Calculated properties

When La$_3$YSe$_6$ in Pnnm is calculated with r2SCAN+rVV10 shifted to the HSE06 gap, the calculated absorption onset relative to the band gap is 0.65 eV, the threshold energy for direct absorption of 10 per micrometer is 2.89 eV, the absorption coefficient at 589 nm from direct transitions is 1.7 per μm and the ideal solar conversion efficiency of a 0.5 micron thick PV cell without phonon-assisted absorption is 16.1 %.
When Li$_3$CrNp$_2$Se$_6$ in C2/m is calculated with r2SCAN shifted to the HSE06 gap, the calculated absorption onset relative to the band gap is 0.36 eV, the threshold energy for direct absorption of 10 per micrometer is 1.34 eV, the absorption coefficient at 589 nm from direct transitions is 13 per μm and the ideal solar conversion efficiency of a 0.5 micron thick PV cell without phonon-assisted absorption is 20.3 %.
We ran r2SCAN+rVV10 shifted to the HSE06 gap on NaInTeS in Cc and found that its calculated absorption onset relative to the band gap is 0.12 eV, its threshold energy for direct absorption of 10 per micrometer is 3.22 eV, its absorption coefficient at 589 nm from direct transitions is 0.00 per μm and its ideal solar conversion efficiency of a 0.5 micron thick PV cell without phonon-assisted absorption is 10.9 %.
We ran r2SCAN shifted to the HSE06 gap on DyBi2O4I in P4/mmm (remark: 4f levels left out) and found that its calculated absorption onset relative to the band gap is 0.54 eV, its threshold energy for direct absorption of 10 per micrometer is 3.56 eV, its absorption coefficient at 589 nm from direct transitions is 0.00 per μm and its ideal solar conversion efficiency of a 0.5 micron thick PV cell without phonon-assisted absorption is 6.5 %.
When BaYOsO$_6$ in P312 is calculated with r2SCAN shifted to the HSE06 gap, the calculated absorption onset relative to the band gap is 0.16 eV, the threshold energy for direct absorption of 10 per micrometer is 1.46 eV, the absorption coefficient at 589 nm from direct transitions is 0.00 per μm and the ideal solar conversion efficiency of a 0.5 micron thick PV cell without phonon-assisted absorption is 15.4 %.
When Sr$_2$HgP$_2$ in Cmc2$_1$ is calculated with r2SCAN+rVV10 shifted to the HSE06 gap, the calculated absorption onset relative to the band gap is 0.26 eV, the threshold energy for direct absorption of 10 per micrometer is 2.08 eV, the absorption coefficient at 589 nm from direct transitions is 10 per μm and the ideal solar conversion efficiency of a 0.5 micron thick PV cell without phonon-assisted absorption is 26.5 %.
We ran r2SCAN+U shifted to the HSE06 gap on ScHfV$_2$O$_6$ in P1 and found that its calculated absorption onset relative to the band gap is 0.07 eV, its threshold energy for direct absorption of 10 per micrometer is 1.78 eV and its ideal solar conversion efficiency of a 0.5 micron thick PV cell without phonon-assisted absorption is 17.2 %.
When CrSe$_2$ in R3m is calculated with r2SCAN+rVV10 shifted to the HSE06 gap, the calculated absorption onset relative to the band gap is 0.37 eV, the threshold energy for direct absorption of 10 per micrometer is 0.76 eV, the absorption coefficient at 589 nm from direct transitions is 21 per μm and the ideal solar conversion efficiency of a 0.5 micron thick PV cell without phonon-assisted absorption is 6.1 %.
When Sn3O4 in P42/mbc is calculated with r2SCAN shifted to the HSE06 gap, the calculated absorption onset relative to the band gap is 0.10 eV, the threshold energy for direct absorption of 10 per micrometer is 3.09 eV, the absorption coefficient at 589 nm from direct transitions is 0.00 per μm and the ideal solar conversion efficiency of a 0.5 micron thick PV cell without phonon-assisted absorption is 12.3 %.
We ran r2SCAN+rVV10 shifted to the HSE06 gap on MgGa$_2$Te$_2$Se$_2$ in C2 and found that its calculated absorption onset relative to the band gap is 0.23 eV, its threshold energy for direct absorption of 10 per micrometer is 2.96 eV, its absorption coefficient at 589 nm from direct transitions is 0.00 per μm and its ideal solar conversion efficiency of a 0.5 micron thick PV cell without phonon-assisted absorption is 11.1 %.
We ran r2SCAN+rVV10 shifted to the HSE06 gap on Rb$_3$Ho$_3$ThTe$_8$ in R$\bar{3}$m (remark: 4f levels left out) and found that its calculated absorption onset relative to the band gap is 0.67 eV, its threshold energy for direct absorption of 10 per micrometer is 2.77 eV, its absorption coefficient at 589 nm from direct transitions is 0.069 per μm and its ideal solar conversion efficiency of a 0.5 micron thick PV cell without phonon-assisted absorption is 10.1 %.
When In2KRbTe4 in I422 is calculated with r2SCAN+rVV10 shifted to the HSE06 gap, the calculated absorption onset relative to the band gap is 0.77 eV, the threshold energy for direct absorption of 10 per micrometer is 2.86 eV, the absorption coefficient at 589 nm from direct transitions is 0.00 per μm and the ideal solar conversion efficiency of a 0.5 micron thick PV cell without phonon-assisted absorption is 7.6 %.
We ran r2SCAN+rVV10 shifted to the HSE06 gap on KTl$_2$SeF in P2$_1$/m and found that its calculated absorption onset relative to the band gap is 0.60 eV, its threshold energy for direct absorption of 10 per micrometer is 2.32 eV, its absorption coefficient at 589 nm from direct transitions is 0.00 per μm and its ideal solar conversion efficiency of a 0.5 micron thick PV cell without phonon-assisted absorption is 12.3 %.
When RaLaMgRuO$_6$ in I$\bar{4}$ is calculated with r2SCAN shifted to the HSE06 gap, the calculated absorption onset relative to the band gap is 0.21 eV, the threshold energy for direct absorption of 10 per micrometer is 2.91 eV, the absorption coefficient at 589 nm from direct transitions is 0.00 per μm and the ideal solar conversion efficiency of a 0.5 micron thick PV cell without phonon-assisted absorption is 8.3 %.
When BiCuP$_2$Se$_6$ in R$\bar{3}$ is calculated with r2SCAN shifted to the HSE06 gap + SOC, the calculated absorption onset relative to the band gap is 0.22 eV, the threshold energy for direct absorption of 10 per micrometer is 2.15 eV, the absorption coefficient at 589 nm from direct transitions is 6.5 per μm and the ideal solar conversion efficiency of a 0.5 micron thick PV cell without phonon-assisted absorption is 20.7 %.
We ran r2SCAN+rVV10 shifted to the HSE06 gap on C$_{13}$H$_{10}$N$_4$O in P$\bar{1}$ and found that its calculated absorption onset relative to the band gap is 0.07 eV, its threshold energy for direct absorption of 10 per micrometer is 3.10 eV, its absorption coefficient at 589 nm from direct transitions is 0.00 per μm and its ideal solar conversion efficiency of a 0.5 micron thick PV cell without phonon-assisted absorption is 4.0 %.